[r²SCAN] a-InGaZnO₄ model prepared by cooling at 3 K/ps, O atom (neighbours Ga at 1.82 Å (which has 3 O), In at 2.13 Å (5 O), In at 2.19 Å (6 O); 2.79 Å from the defect) at an O vacancy (charge +1; the missing O was bonded to 1 In and 2 Ga; nearest metals Ga at 1.8 Å, Ga at 2.0 Å, In at 2.5 Å, In at 3.2 Å and Ga at 3.7 Å) (remark: not checked against measurements; a learned potential made the glass; this form is never the stable one in HSE06): ¹⁷O isotropic hfcc = -24.9 MHz, smallest-magnitude principal value of the ¹⁷O hyperfine tensor = -8.0 MHz, ¹⁷O hyperfine principal value (intermediate in magnitude) = -8.5 MHz, ¹⁷O hyperfine principal value (largest in magnitude) = -58.1 MHz